Computed values

At the HSE06 hybrid DFT level, the complex formed by an O vacancy defect and a Mg substitutional on Hf in HfZrO4 in No. 7 (an ordered alloy, in its lowest form at each charge) (remark: not checked against measurements) shows a P_min (q = -2, EF at VBM), lowest principal value of the elastic dipole tensor Pij (P > 0 for expansion) of -5.3 eV, a P2 (principal elastic dipole components ordered P1 ≤ P2 ≤ P3, positive = expansive), q = -2, EF = E_VBM of -2.0 eV and a highest principal component of the elastic dipole tensor, P_max (charge state -2, Fermi level at the valence band maximum, positive for expansion of the host) of 4.4 eV. At the DD-r²SCAN level, the complex formed by a Si substitutional on Ga and a Fe substitutional on Ga in wurtzite GaN (in its lowest form at each charge) (remark: not checked against measurements) shows a P_min (q = +1, EF at VBM), lowest principal value of the elastic dipole tensor Pij (P > 0 for expansion) of -7.7 eV, a P2 (principal elastic dipole components ordered P1 ≤ P2 ≤ P3, positive = expansive), q = +1, EF = E_VBM of -4.2 eV and a highest principal component of the elastic dipole tensor, P_max (charge state +1, Fermi level at the valence band maximum, positive for expansion of the host) of -3.2 eV. At the r2SCAN meta-GGA level, the complex formed by a La vacancy defect and a F substitutional on O in rhombohedral LaAlO3 (in its lowest form at each charge) (remark: rough, as the host's stress is far from linear; not checked against measurements) shows a P_min (q = -2, EF at VBM), lowest principal value of the elastic dipole tensor Pij (P > 0 for expansion) of -6.9 eV, a P2 (principal elastic dipole components ordered P1 ≤ P2 ≤ P3, positive = expansive), q = -2, EF = E_VBM of 0.3 eV and a highest principal component of the elastic dipole tensor, P_max (charge state -2, Fermi level at the valence band maximum, positive for expansion of the host) of 4.0 eV. At the r2SCAN meta-GGA level, the complex formed by a native O interstitial and a Ta substitutional on Zr in baddeleyite (ZrO2) (in its lowest form at each charge) (remark: not checked against measurements) shows a P_min (q = -1, EF at VBM), lowest principal value of the elastic dipole tensor Pij (P > 0 for expansion) of -7.2 eV, a P2 (principal elastic dipole components ordered P1 ≤ P2 ≤ P3, positive = expansive), q = -1, EF = E_VBM of -5.1 eV and a highest principal component of the elastic dipole tensor, P_max (charge state -1, Fermi level at the valence band maximum, positive for expansion of the host) of 3.7 eV. According to r2SCAN meta-GGA, the complex formed by the F interstitial and a Mg substitutional on Si in 4H-SiC (in its lowest form at each charge) (remark: the spin is unsure; not checked against measurements) has a P_min (q = +1, EF at VBM), lowest principal value of the elastic dipole tensor Pij (P > 0 for expansion) of 18.1 eV, a P2 (principal elastic dipole components ordered P1 ≤ P2 ≤ P3, positive = expansive), q = +1, EF = E_VBM of 19.0 eV and a highest principal component of the elastic dipole tensor, P_max (charge state +1, Fermi level at the valence band maximum, positive for expansion of the host) of 28.2 eV. At the DFT (PBEsol) level, the complex formed by an O vacancy defect and a C substitutional on O in rock-salt MgO (in the lowest form on its migration path) (remark: a rival form or path lies close; not checked against measurements) shows a P_min (q = -2, EF at VBM), lowest principal value of the elastic dipole tensor Pij (P > 0 for expansion) of 15.9 eV, a P2 (principal elastic dipole components ordered P1 ≤ P2 ≤ P3, positive = expansive), q = -2, EF = E_VBM of 17.5 eV and a highest principal component of the elastic dipole tensor, P_max (charge state -2, Fermi level at the valence band maximum, positive for expansion of the host) of 17.9 eV. At the DD-r²SCAN level, the complex formed by the F interstitial and a S substitutional on O in α-quartz SiO2 (in its lowest form at each charge) (remark: not checked against measurements) shows a P_min (q = +1, EF at VBM), lowest principal value of the elastic dipole tensor Pij (P > 0 for expansion) of 2.0 eV, a P2 (principal elastic dipole components ordered P1 ≤ P2 ≤ P3, positive = expansive), q = +1, EF = E_VBM of 4.4 eV and a highest principal component of the elastic dipole tensor, P_max (charge state +1, Fermi level at the valence band maximum, positive for expansion of the host) of 10.4 eV. At the DD-r²SCAN level, the complex formed by a Si substitutional on Ga and a Li substitutional on Ga in β-Ga2O3 (in its lowest form at each charge) (remark: the supercell may bias an open shell's anisotropy; not checked against measurements) shows a P_min (q = +1, EF at VBM), lowest principal value of the elastic dipole tensor Pij (P > 0 for expansion) of -5.7 eV, a P2 (principal elastic dipole components ordered P1 ≤ P2 ≤ P3, positive = expansive), q = +1, EF = E_VBM of -2.9 eV and a highest principal component of the elastic dipole tensor, P_max (charge state +1, Fermi level at the valence band maximum, positive for expansion of the host) of -0.5 eV. According to r2SCAN meta-GGA, the complex formed by the Li interstitial and a Li substitutional on Zn in B4 ZnO (in its lowest form at each charge) (remark: not checked against measurements) has an algebraically smallest eigenvalue of Pij, the elastic dipole tensor, in the 0 charge state (positive if the crystal expands) of 1.4 eV, an intermediate principal elastic dipole component, charge 0 (sign convention: positive = expansive) of 1.9 eV and a largest eigenvalue of the defect force-dipole tensor at charge 0 (positive when the defect expands the lattice) of 2.9 eV. At the DD-r²SCAN level, the complex formed by a Te substitutional on As and a C substitutional on As in CuAu-type InGaAs2 (an ordered alloy, in its lowest form at each charge) (remark: not checked against measurements) shows an algebraically smallest eigenvalue of Pij, the elastic dipole tensor, in the 0 charge state (positive if the crystal expands) of -7.1 eV, an intermediate principal elastic dipole component, charge 0 (sign convention: positive = expansive) of -6.5 eV and a largest eigenvalue of the defect force-dipole tensor at charge 0 (positive when the defect expands the lattice) of -5.6 eV. At the DD-r²SCAN level, the complex formed by a La substitutional on Al and a Ga substitutional on Al in alpha-Al2O3 (in its lowest form at each charge) (remark: the supercell may bias an open shell's anisotropy; not checked against measurements) shows a P_min (q = +1, EF at VBM), lowest principal value of the elastic dipole tensor Pij (P > 0 for expansion) of 33.6 eV, a P2 (principal elastic dipole components ordered P1 ≤ P2 ≤ P3, positive = expansive), q = +1, EF = E_VBM of 35.8 eV and a highest principal component of the elastic dipole tensor, P_max (charge state +1, Fermi level at the valence band maximum, positive for expansion of the host) of 42.7 eV. According to DD-r²SCAN, the complex formed by a Si vacancy defect and a Ti substitutional on Hf in HfSiO4 in No. 141 (in its lowest form at each charge) (remark: the supercell may bias an open shell's anisotropy; not checked against measurements) has a P_min (q = -3, EF at VBM), lowest principal value of the elastic dipole tensor Pij (P > 0 for expansion) of 6.6 eV, a P2 (principal elastic dipole components ordered P1 ≤ P2 ≤ P3, positive = expansive), q = -3, EF = E_VBM of 6.9 eV and a highest principal component of the elastic dipole tensor, P_max (charge state -3, Fermi level at the valence band maximum, positive for expansion of the host) of 18.1 eV. At the HSE06 hybrid DFT level, Ta on Hf's site next to interstitial H in monoclinic HfO2 in P21/c (in its lowest form at each charge) (remark: the supercell may bias an open shell's anisotropy; not checked against measurements) shows a P_min (q = -1, EF at VBM), lowest principal value of the elastic dipole tensor Pij (P > 0 for expansion) of -5.1 eV, a P2 (principal elastic dipole components ordered P1 ≤ P2 ≤ P3, positive = expansive), q = -1, EF = E_VBM of 1.9 eV and a highest principal component of the elastic dipole tensor, P_max (charge state -1, Fermi level at the valence band maximum, positive for expansion of the host) of 5.5 eV. At the DD-r²SCAN level, the complex formed by a Ca substitutional on Al and a Be substitutional on Al in w-AlN (in its lowest form at each charge) (remark: not checked against measurements) shows a P_min (q = -1, EF at VBM), lowest principal value of the elastic dipole tensor Pij (P > 0 for expansion) of 2.4 eV, a P2 (principal elastic dipole components ordered P1 ≤ P2 ≤ P3, positive = expansive), q = -1, EF = E_VBM of 14.0 eV and a highest principal component of the elastic dipole tensor, P_max (charge state -1, Fermi level at the valence band maximum, positive for expansion of the host) of 16.2 eV. According to DD-r²SCAN, Hf on C's site in C in Fd-3m (in its lowest form at each charge) has a P_min (q = -1, EF at VBM), lowest principal value of the elastic dipole tensor Pij (P > 0 for expansion) of 41.1 eV, a P2 (principal elastic dipole components ordered P1 ≤ P2 ≤ P3, positive = expansive), q = -1, EF = E_VBM of 52.0 eV and a highest principal component of the elastic dipole tensor, P_max (charge state -1, Fermi level at the valence band maximum, positive for expansion of the host) of 52.0 eV. At the r2SCAN meta-GGA level, Bi on Si's site in Si2N2O in Cmc21 (in its lowest form at each charge) (remark: a doubtful state; not checked against measurements) shows a P_min (q = -1, EF at VBM), lowest principal value of the elastic dipole tensor Pij (P > 0 for expansion) of 4.8 eV, a P2 (principal elastic dipole components ordered P1 ≤ P2 ≤ P3, positive = expansive), q = -1, EF = E_VBM of 16.9 eV and a highest principal component of the elastic dipole tensor, P_max (charge state -1, Fermi level at the valence band maximum, positive for expansion of the host) of 30.9 eV.